Calculated properties

When the gas-phase ion-pair formation e⁻ + In(vinyl)3 → In(vinyl)2⁺ + C2H3⁻ + e⁻ is calculated with B2GP-PLYP-D3(BJ)//ωB97X-D3(BJ) (remark: not checked against measurements), the E_th (thermochemical, 0 K) is 8.39 eV. When the reaction Si-O + H2O → Si-OH + H-O of one molecule with one Si-O bond in MgSiO3 with an amorphous structure (reaction at Si in 4-fold O coordination, cleaving a representative 1.62 Å bond to O that is linked to 1 Si and 2 Mg at 98° and 130° to the cleaved bond) is calculated with PBE0-D3(BJ) on r²SCAN+rVV10 geometries (remark: a learned potential made the glass; the attacked bond doesn't fully break), the calculated Γ-point band gap of the cell at the transition state is 6.48 eV and the calculated E_g(Γ) of the product cell is 6.43 eV. We ran PBEsol + Boltzmann transport on N adatom on bcc W(100), one per surface cell (A = 161 Å² per surface cell) (remark: the same calculation in r2SCAN missed its lab check; the bare face reconstructs in this cell) and found that its fraction of drift momentum lost in surface scattering, 1 - p (0 if specular) is 0.666, its excess resistivity × film thickness per surface, thick-film limit is 11.52 μΩ cm nm, its σ_d (diffuse scattering, per defect) is 30.0 Å² and its Δ(ρt) relative to the clean surface, per defect per nm² is 5.19 μΩ cm nm. When an O atom (bonded to 2 In and 1 Zn; 2.84 Å from the defect) at an O vacancy (charge +2; the missing O was bonded to 2 In and 2 Zn; nearest metals In at 2.0 Å, Zn at 2.3 Å, Zn at 2.3 Å, In at 3.0 Å and Zn at 3.4 Å) in amorphous indium gallium zinc oxide with an atomic ratio of In:Ga:Zn = 3:1:1 is calculated with HSE06 on r²SCAN geometries (remark: such values missed their lab check; a learned potential made the glass; includes a lasting rearrangement of the glass), the oxygen-17 quadrupolar coupling C_Q is 4.34 MHz.